- initially bare Si0.5Ge0.5(100), with buckled dimers (p(2×2)), after adsorbing 6.5 Br per nm², removal of one surface atom as SiBr(g), A = 1.23 nm² per surface cell: HSE06//r2SCAN+rVV10 (remark: not checked against measurements; an upper bound; one random arrangement of the alloy) energy cost of removal at the easiest site found, with any ligands abstracted from the surface 5.19 eV
- polar orthorhombic (Pca21) Hf₀.₅Zr₀.₅O₂ with Sr on 3.12% of the cation sites and compensating vacancies on 1.56% of the O sites, (001) film, +1% biaxial strain, Zr₁₆Hf₁₅SrO₆₃ SQS cell, single domain, axis 1 = long axis, axis 3 ∥ P (fluorite reference): r2SCAN+rVV10 (remark: not checked against measurements) second-order elastic constant C11 326 GPa, second-order elastic constant C22 368 GPa, second-order elastic constant C33 358 GPa, second-order elastic constant C23 114 GPa, second-order elastic constant C13 96 GPa, second-order elastic constant C12 116 GPa
- bromellite (BeO), vacancy–H complex (V_O–Hᵢ), charge -1, atom: Be with 4 O at 1.60 to 1.65 Å, 3.1 Å from the defect: HSE06 ΔSCF on r2SCAN geometries (remark: such values missed their lab check, which had only other elements) Be 1s core-level shift relative to the perfect crystal -0.76 eV
- alpha-SnO (space group P4/nmm), Sr-for-Sn substitution (Sr_Sn): HSE06 shortest Sr–O separation, defect charge 0 2.41 Å, displacement of Sr from the lattice site in charge state 0 0.11 Å
- surface reaction Al(N(CH₃)₂)3(ads) + RhF₆(ads) → Al(N(CH₃)₂)3F(ads) + RhF₅(ads) on Al/Rh-terminated RhAl(110): rev-vdW-DF2 (remark: this method missed its lab check; the path may rise further; a lower minimum lies just before the saddle; only an estimate, as no saddle converged; further bonds break past the saddle; the top lies below the separated reactants or products) activation barrier with respect to the separately adsorbed reactants -1.31 eV
- the gas-phase dissociative electron attachment e⁻ + TiCl3(OAc) → TiCl2(OAc) + Cl⁻: ωB97M-V//ωB97X-D3(BJ) (remark: not checked against measurements) thermochemical threshold E_th(0 K) -0.56 eV
- gaseous LaCl2I⁻, doublet, anion of: dichloroiodolanthanum: ωB97X-D3(BJ) harmonic wavenumber of normal mode 2 of 6 in order of increasing frequency 45 cm-1, harmonic wavenumber of normal mode 3 of 6 in order of increasing frequency 59 cm-1, harmonic wavenumber of normal mode 4 of 6 in order of increasing frequency 163 cm-1, harmonic wavenumber of normal mode 5 of 6 in order of increasing frequency 278 cm-1, harmonic wavenumber of normal mode 6 of 6 in order of increasing frequency 290 cm-1
- gas-phase reaction Al(CH3CH(CH3)O)Cl2 → Al(CH3)Cl2 + CH3CHO: transition-state theory on CCSD(T)//PBE0-D3(BJ) with Lindemann falloff (remark: the same calculation in ωB97M-V missed its lab check on main-group rates; the saddle lies below the separated products) lg(k/s⁻¹) at 300 °C in 100 Pa of N₂ -0.4
- electron-impact fragmentation of AlF(OH) gas into the cation Al(OH)⁺ and the atomic anion F⁻: PBE0-D3(BJ)//ωB97X-D3(BJ) (remark: not checked against measurements) thermochemical threshold E_th(0 K) 10.27 eV
- clean Mo(110) surface, reaction HfCl4 → HfCl4* (between the inhibitors) at a full inhibitor layer of trimethoxy(propyl)silane (bound by Si(nPr)(OMe)3 → SiC5H13O2* + CH2O* + ½ H2; 2.0 per nm²), slab cell with a surface area of 1.54 nm²: rev-vdW-DF2//r2SCAN+rVV10 (remark: not checked against measurements; the inhibitors move aside, over an unknown barrier) ΔE_rxn (separated reactants → adsorbed products) -1.56 eV
- a-SiO₂ with a surface OH coverage of 4.1 per nm², reaction O-[C3H9Si]* + Hf(NO3)4 → O-Hf(NO3)3* + [C3H9Si]NO3 at a full inhibitor layer of (dimethylamino)trimethylsilane (bound by SiMe3(NMe2) + H* → SiC3H9* + C2H7N; 2.8 per nm²), slab cell with a surface area of 1.45 nm²: r2SCAN+rVV10 (remark: one patch of a glass that a learned potential made; the slab has a lower form) Bader charge on the reacting Si atom in the transition state 2.92 e, Bader charge on the reacting Hf atom in the transition state 2.73 e
- bare C54-TiSi2(001), MoCl5 adsorbed on a full inhibitor layer of pyridine (bound by pyridine → C5H4N* + H*; 3.8 per nm²), 1.57 nm² cell: transition-state theory on r2SCAN+rVV10 (remark: not checked against measurements; the slab has a lower form; with estimated vibrations) Arrhenius activation energy for molecular desorption (400 °C) 2.80 eV, lg(A/s⁻¹) for desorption of the undissociated molecule, T = 400 °C 19.4, log10 of the molecular desorption rate constant in s⁻¹ at 250 °C -7.7, log10 of the molecular desorption rate constant in s⁻¹ at 400 °C -1.6, log10 of the molecular desorption rate constant in s⁻¹ at 550 °C 2.2
- Au (space group Fm-3m), free-standing (111) slab, 0.95 nm thick,, 4 monolayers, 300 K, transport along [10-1], projected onto atomic spheres: r²SCAN G_layer/G_total (ballistic, layer 1 from the top) 26.4 %, G_layer/G_total (ballistic, layer 2 from the top) 23.6 %
- amorphous oxide with a metal composition of In:Ga:Zn = 3:1:2, Ga atom (bonded to 5 O; to 4 O without the defect; 3.33 Å from the defect) at an O vacancy holding one H (charge +1; as H on metal; the missing O was bonded to 4 In; nearest metals In at 2.0 Å, In at 2.3 Å, In at 2.4 Å, In at 2.4 Å and In at 3.4 Å): r²SCAN (remark: not checked against measurements; a learned potential made the glass; the structure isn't a minimum in HSE06; includes a lasting rearrangement of the glass; without the cell's charged background, about 0.2 eV higher per unit of positive charge; with the core hole its sign may differ) initial-state Ga 1s core-level binding energy shift relative to the Ga average in the defect-free film 0.04 eV, initial-state Ga 1s core-level shift (CLS) from the same atom's binding energy in the pristine structure 0.11 eV
- the gas-phase ion-pair formation e⁻ + Ge(OH)(hfac) → Ge(OH)⁺ + hfac⁻ + e⁻, hfac: hexafluoroacetylacetonato: r2SCAN-D4//ωB97X-D3(BJ) (remark: not checked against measurements) thermochemical threshold E_th(0 K) 7.17 eV
- an O vacancy in amorphous In-Zn oxide (In:Zn = 1:2), 156-atom sample no. 4: HSE06 (relaxed in HSE06) + transition-state theory with r2SCAN prefactors (remark: a learned potential made the glass; not checked against measurements) log₁₀(D / cm² s⁻¹) in charge state +2 at 100 °C -16.7, log₁₀(D / cm² s⁻¹) in charge state +2 at 200 °C -13.7, log₁₀(D / cm² s⁻¹) in charge state +2 at 300 °C -11.8, log₁₀(D / cm² s⁻¹) in charge state +2 at 400 °C -10.4
- t-phase (P42/nmc) HfO₂ with Sn dopants on 6.25% of cation sites and non-charge-compensating vacancies on 1.56% of O sites, zero external stress, random alloy modelled by one Hf₃₀Sn₂O₆₃ SQS: r2SCAN+rVV10 (remark: not checked against measurements; the tetragonal cell is distorted, and is tetragonal only on average) bulk modulus K (VRH) 205 GPa, shear modulus G (VRH) 59 GPa
- α-AlF3(01-12) at its sixfold site, ligand transfer F* + AlCl(CH3)2 → CH3* + AlFCl(CH3), which hands CH3 to a top Al atom (originally bonded to 6 F), 1.92 nm² cell: RPBE//r2SCAN+rVV10 (remark: not checked against measurements) initial-state adsorption energy E_ads (negative values indicate binding) -1.01 eV, reaction energy from the separated reactants to the separated products 0.16 eV, energy of reaction from the isolated reactants to the adsorbed products, without desorption -1.36 eV, desorption energy of the gaseous reaction product 1.53 eV
- gaseous IrCl2Br2, name: dibromodichloroiridium: PBE0-D3(BJ)//ωB97X-D3(BJ) (remark: not checked against measurements) first VDE of the corresponding monoanion 4.45 eV
- Ru_6 cluster on the clean m-ZrO₂(-111) surface, without surface reaction: r2SCAN+rVV10 (remark: this method missed its lab check; the program warned about an electronic state; the flat form isn't level) energy of the heaped or upright form less the flat-lying form -1.58 eV
- aqueous [Ni(C5H7O2)(OH)(H2O)3], octahedral, triplet, ligand bound by 2 carbonyl O; ligand, in any protonation state: acetylacetonate: ωB97M-V/SMD//B3LYP-D4 with 12 explicit outer waters net IAO charge on the outer-sphere waters -0.16 e
- splitting of a free CrO₂H₂ molecule into neutral Cr(O)H₂ and O fragments: PBE0-D3(BJ)//ωB97X-D3(BJ) (remark: not checked against measurements; the double hybrid and the other functionals disagree) BDE at 0 K 4.46 eV
- gas-phase DEA reaction VO₂Br + e⁻ → VOBr + O⁻: r2SCAN-D4//ωB97X-D3(BJ) (remark: not checked against measurements) thermochemical threshold E_th(0 K) 4.50 eV
- c-BN, Cᵢ migration, path: the lowest for long-range travel, charge 0: PBEsol (remark: a rival form or path lies close; not checked against measurements) lowest eigenvalue of the saddle-point elastic dipole tensor relative to the orientation-averaged ground state (positive for lattice expansion) -13.0 eV, intermediate principal component of the activation elastic dipole, saddle point minus orientation-averaged ground state (positive if it expands the crystal) -8.3 eV, largest principal value of the saddle-point elastic dipole tensor relative to the orientationally averaged ground-state dipole tensor (positive for lattice expansion) 20.2 eV
- reaction Cu(P(CH3)3)Cp(g) + 3 AlH3(N(CH3)3)(g) → CuAl2(s) + AlCp(g) + 3 N(CH3)3(g) + P(CH3)3(g) + 9/2 H2(g): r2SCAN+rVV10//rev-vdW-DF2 (remark: this method missed its lab check, putting depositions too far uphill) reaction energy (electronic) 0.29 eV, free energy of reaction, ΔG_r, at 200 °C and a partial pressure of 1 bar for each gas -3.12 eV, free energy of reaction, ΔG_r, at 300 °C and a partial pressure of 1 bar for each gas -3.77 eV, free energy of reaction, ΔG_r, at 400 °C and a partial pressure of 1 bar for each gas -4.43 eV
- electron-impact fragmentation of BCl₂Br gas into the cation BClBr⁺ and the atomic anion Cl⁻: ωB97M-V//ωB97X-D3(BJ) (remark: not checked against measurements) thermochemical threshold E_th(0 K) 8.66 eV
- gaseous CoF3⁻, quartet, anion of: cobalt trifluoride: ωB97X-D3(BJ) zero point energy (ZPE) 0.121 eV
- H-occupied O vacancy in amorphous In-Zn oxide with In:Zn = 1:1, site-averaged (6 sites) with 1 In + 3 Zn in the surrounding shell: HSE06 (remark: a learned potential made the glass; not checked against measurements) energy of reaction per H for incorporation of H from H₂ gas into the vacancy, q = 0 before and +1 after filling, E_F at CBM (negative = exothermic) -0.78 eV, energy of reaction per H for incorporation of H from H₂ gas into the vacancy, q = +2 before and +1 after filling, E_F at CBM (negative = exothermic) -0.21 eV
- interstitial B at the coincidence interface of tetragonal MoSi2(110) with β-Si3N4(0001), one solute atom per 0.53 nm², with Si₃N₄ strained 3.1% and 2.8% to fit a 3:1 surface-cell match at 29.9° rotation: r²SCAN (remark: this method missed its lab check; an idealized interface, with no sites tried inside the Si3N4; the fracture surfaces are metastable; may not be fully relaxed; includes a transfer of charge that parted faces wouldn't have) effect of solute on work of separation, per solute atom, Rice-Wang (positive = cohesion-enhancing, negative = embrittling), Si₃N₄-side fracture surface carrying the solute 0.85 eV, ΔW_sep/A, solute on the Si₃N₄ fracture surface 0.26 J m-2
- RP-structured Ca₂TiO₄, (001)-oriented film under +2% biaxial strain, space group P42/ncm, axes of the ideal Ruddlesden-Popper cell with a ≤ b: PBEsol (remark: the same calculation in r2SCAN+rVV10 missed its lab check; r2SCAN+rVV10 missed a lab check of how strain shifts anatase's soft mode) soft-mode wavenumber along a 50 cm-1, polar soft-mode frequency ω_SM along b 50 cm-1, soft TO mode frequency for E ∥ c 180 cm-1, soft-mode fraction of the ionic dielectric tensor component ε_ion,aa 0.85, ratio of the soft-mode dielectric strength to the ionic permittivity along b 0.85, proportion of the ionic dielectric response along c arising from the soft phonon 0.15
- an isolated pair of neutral Fe and Tc atoms, lowest electronic state found, head-on collision, by centre-of-mass energy: scalar-relativistic r2SCAN (remark: not checked against measurements) internuclear separation at closest approach for E = 300 eV 0.796 Å, internuclear separation at closest approach for E = 1000 eV 0.598 Å, internuclear separation at closest approach for E = 3000 eV 0.4186 Å
- two-dimensional NbOBr₂ monolayer with the NbOI₂-type lattice, under +4% biaxial strain, homogeneous polarization switching with fixed lattice constants: PBEsol (remark: not checked against measurements) switching barrier 149.41 meV per 8-atom cell